AlN (P63mc) with Si on 2.78% of the Al sites (1.3×10²¹ cm⁻³), periodic array of neutral dopants, at the undoped r2SCAN lattice, site symmetry m, no spin-orbit coupling
functional: LAK on r²SCAN geometries
remark: not checked against measurements; another form is close in energy, and other methods may prefer it
share of the conduction band edge on Si: 3.7 %
spin splitting of the conduction band edge (minority minus majority): -0.094 eV

KNbO3 perovskite, +2% biaxially strained (111) film, Cm structure
functional: HSE06 on r²SCAN+rVV10 geometries
remark: not checked against measurements
calculated band gap: 3.75 eV

Ta2AlC [P63/mmc], B migration by the interstitial mechanism, at rest B takes a site of C and pushes that atom out, at the highest saddle for diffusion in three dimensions, B next to 2 C and 1 Ta
functional: r²SCAN
remark: rough, from a coarse k-mesh
relaxation volume: 8.8 Å³

shorted metal-ferroelectric-metal structure of Pca2_1 HfO2(001) with Mo(110) as top and bottom electrodes, 8 cation planes thick, bcc Mo strained to fit the film, abrupt single-domain model, polarization counted from cubic fluorite, with 1/2 N added for each outermost cation at its top interface, polarized toward the top interface
functional: RPBE on r²SCAN+rVV10 geometries
remark: not checked against measurements
shift of the top interface's electron barrier from the stoichiometric interface's: -0.50 eV

6-layer WS2 stacked AbA BcB AbA CaC BcB CaC from bottom to top, stacking written from the bottom layer up, anion sites capitalized
functional: rev-vdW-DF2 with spin-orbit coupling
remark: not checked against measurements
valence band maximum relative to the vacuum above (at Γ): -5.280 eV
share of the valence band maximum on layer 1 from the bottom: 10 %
share of the valence band maximum on layer 2 from the bottom: 40 %
share of the valence band maximum on layer 3 from the bottom: 34 %
share of the valence band maximum on layer 4 from the bottom: 12 %
share of the valence band maximum on layer 5 from the bottom: 2 %

(CH3)3CNH2 adsorbed on CO-precovered Ru(0001) with 7.9 CO per nm², simulation cell of 1.02 nm² in the surface plane
functional: r²SCAN+rVV10//rev-vdW-DF2
remark: the same calculation in rev-vdW-DF2 missed its lab check on clean surfaces
adsorption energy (negative if bound): -2.16 eV
change in adsorption energy from the clean surface (positive if weaker): -0.51 eV

the aqueous cleavage of the In-P bond of In(OH)2(H2O)-PH2 (a cluster model of InP) by OH⁻, 1 further explicit water, etchant at 1 mol/L, hydrolysis
functional: ωB97M-V/C-PCM//B3LYP-D4
remark: this method missed its lab check; the metal has fewer neighbors than in many solids, so may react far more easily than its film; the metal may hold too few waters; with so few waters the barrier may be far off; ωB97M-V's barriers on metals are below measured ones
Gibbs energy barrier at 25 °C (largest rise from the reactants or any minimum reached first): 112.1 kJ/mol
log10 of the Eyring rate per bond in s⁻¹ (25 °C, 1 mol/L of etchant): -6.8

H transfer to the surface (SiH2Cl2* → SiHCl2* + H*) on the Si-terminated NbSi2(10-12) slab with a preadsorbed I layer of 5.2 atoms nm⁻², simulation cell of 1.53 nm² in the surface plane
functional: RPBE//rev-vdW-DF2
remark: the surface itself rearranges; the layer rearranges into a higher form than its reference, and a lower one may exist; the barrier may be far too high, as the top wasn't joined to the reactant; no saddle, as the path falls straight to the products; the reactant is unbound in this method, so this means little
energy of the proposed path's top above the adsorbed reactant: 0.72 eV

the gas-phase dissociative ionization e⁻ + Ta(NtBu)(NMe2) → Ta(NtBu) + NMe2⁺ (rearranged) + 2 e⁻
functional: B2GP-PLYP-D3(BJ)//ωB97X-D3(BJ)
remark: not checked against measurements
thermochemical threshold energy at 0 K: 9.59 eV

Si(001)-2×1 with all other surface sites capped by Cl, band of the symmetric Si-Cl stretch of Cl bonded to Si (mixed with the Si-Si stretch of SiH bonded to two Cl and Si; one mode per cell) at the reacting site after the step SiHCl3(g) → SiHCl2* + Cl* (at the two atoms of one dimer (bare Si and bare Si)), lateral cell size 2.4 nm²
functional: rev-vdW-DF2
remark: the product may have lower forms
mean length of the stretching bonds: 2.054 Å

MgZn3Se4 [P-43m, No. 215], antimony substituting for zinc, ordered alloy, at the chemical-potential limit that minimizes the defect formation energy, μ_Sb = 0 eV and μ_Zn = -1.21 eV referenced to the elements
functional: r²SCAN with HSE06 band edges
remark: the defect may not keep this charge in a larger cell; not checked against measurements
formation energy with Fermi level at valence band top (charge -2): 7.52 eV

Mg3CdTe4 [P-43m, No. 215], chromium substituting for magnesium, chemically ordered alloy
functional: DD-RSH-CAM
remark: this method missed its lab check on levels
zero phonon line (hole capture at charge -1): 2.55 eV
relaxation energy (hole capture at charge -1): 0.20 eV
mean phonon energy (hole capture at charge -1): 26 meV
lower bound on the Huang Rhys factor (hole capture at charge -1): 7.8
classical barrier to nonradiative capture (hole capture at charge -1): 6.81 eV
emission peak if radiative (hole capture at charge -1): 2.35 eV

amorphous InGaZnO_x (In/Ga/Zn molar ratio 4/1/1), O vacancy with one H 4.0 Å away (charge 0; as H on metal; the missing O was bonded to 3 In and 1 Ga; the metals nearest to the vacant site are In at 1.8 Å, In at 1.9 Å, In at 2.5 Å, In at 3.3 Å and In at 3.4 Å)
functional: HSE
remark: not checked against measurements; a learned potential made the glass; it may ionize in a larger cell
energy relative to the mean of the two neighbouring charge states (positive if this form is never stable): 1.00 eV

amorphous InGaO_x (In/Ga = 1/2), O atom (bonded to 3 Ga at 1.82 to 2.02 Å), undefected host, quenched structure no. 3
functional: r²SCAN with semicore states
remark: such values missed their lab check; a learned potential made the glass
quadrupole coupling C_Q of ¹⁷O: 4.87 MHz

amorphous InGaZnO_x (In/Ga/Zn molar ratio 2/3/1), Zn atom (bonded to 5 O; 2.13 Å from the defect) at an O vacancy holding one H (charge -1; as H on metal; the missing O was bonded to 2 In, 1 Ga and 1 Zn; nearest metals In at 2.1 Å, Zn at 2.1 Å, Ga at 2.3 Å, In at 2.9 Å and Ga at 3.4 Å)
functional: HSE06 on r²SCAN geometries
remark: such values missed their lab check; a learned potential made the glass; it may ionize in a larger cell; metals trap two of the electrons, and in HSE06 such forms are almost never as stable as charge +1
quadrupole coupling C_Q of ⁶⁷Zn: -15.8 MHz

clean GaSb(110), etch step XeF2(g) → 2 F (each on 1 Ga) + Xe (near the surface, with no covalent bond to it) (XeF2 breaking its Xe-F bond), periodic slab with a lateral area of 1.58 nm²
functional: HSE06-D3(BJ)//r²SCAN+rVV10
remark: not checked against measurements
reaction energy (from the separated reactants to the product): -5.12 eV

MgO [Fm-3m, No. 225], gold substituting for magnesium, total magnetic moment 1 μB for q = 0 and 0 μB for q = -1
functional: r²SCAN
remark: from an extrapolated curve; such barriers missed their lab check, and real ones can be far lower
classical capture barrier from the configuration-coordinate curves (hole capture at charge -1): 0.56 eV

amorphous InZnO_x (In/Zn = 1/1), nearest metal to an H on metal at an O vacancy holding one H (charge -1; with two electrons trapped on metals)
functional: LAK ΔSCF on r²SCAN geometries
remark: not checked against measurements; a learned potential made the glass; most sites may ionize in a larger cell; some sites aren't minima in HSE06; most sites are probably less stable than at charge +1
scatter (1σ) of the core-level In 3d binding-energy shift (over 5 sites where that is In): 0.30 eV
scatter (1σ) of the core-level Zn 2p binding-energy shift (over 12 sites where that is Zn): 0.30 eV

N at the Σ9 (114)[1-10] symmetric tilt grain boundary in fcc Ir, interstitial, 3.19 solute atoms/nm²
functional: LAK + Landauer transport
remark: the same calculation in r2SCAN missed its lab check on pure metals' clean boundaries; a lower structure may exist; may not be converged
specific resistance added to the clean boundary's: 0.071 fΩ m²
specific resistance: 0.641 fΩ m²
mean electron reflection probability: 56.4 %
Landauer conductance per area: 0.8809 ×10¹⁵ S/m²

aqueous ligand substitution [TaO(OH)3(H2O)2] + C5H9NO4 → [Ta(C5H8NO4)(OH)4(H2O)] + H2O, ligand, in any protonation state: L-glutamate
functional: ωB97M-V/SMD//B3LYP-D4 with no outer waters
remark: not checked against measurements, and ωB97M-V/SMD's mean absolute error on binding constants is 9.3 log units
log10 of the equilibrium constant at 25 °C: 3.5
standard Gibbs energy of reaction at 25 °C: -20.0 kJ/mol

HBr-adsorbed rutile TiO2(110) (surface density 7.8 HBr nm⁻², no preadsorbed species), reaction HBr(g) → HBr(surface, split or whole), lateral cell area of 1.15 nm²
functional: HSE06//r²SCAN+rVV10
remark: not checked against measurements; a rebuilt layer, which a real surface needn't reach; sensitive to the slab's thickness
mean reaction energy (from zero up to this coverage): -0.51 eV
mean reaction energy (from 5.2 per nm² up to this coverage): -0.01 eV

β-ZrF4(100) + 1 ZrF4 unit, ligand transfer F* + HI → I* + HF, which hands I to the added Zr atom (originally bonded to 6 F), lateral cell area of 1.54 nm²
functional: HSE06-D3(BJ)//r²SCAN+rVV10
remark: r2SCAN+rVV10 missed its lab check on barriers
activation barrier (from the adsorbed state): 0.41 eV
transition-state energy (relative to the separated reactants): 0.02 eV
reverse barrier (from the adsorbed products): 0.25 eV
overall barrier (largest rise from any state to a later one, desorption included): 0.66 eV

HfB2 [P6/mmm, No. 191], dissolved Ni, rich limits from the elemental reference phases or the onset of spontaneous vacancy formation, neglecting secondary compound phases
functional: RPBE on r²SCAN geometries
remark: the same calculation in r2SCAN missed its lab check; may not be converged with the cell's size; this route is in doubt
equilibrium activation energy of diffusion by Hf vacancies, from its most stable site (Hf-rich): 12.41 eV
equilibrium activation energy of diffusion by Hf vacancies, from its most stable site (B-rich): 5.78 eV

amorphous GaZnO_x (Ga/Zn = 1/1), Zn atom (bonded to 4 O at 1.94 to 2.03 Å), undefected host, quenched structure no. 5
functional: LAK on r²SCAN geometries
remark: such values missed their lab check; a learned potential made the glass; the sign means little, as η is near 1
quadrupole coupling C_Q of ⁶⁷Zn: 17.1 MHz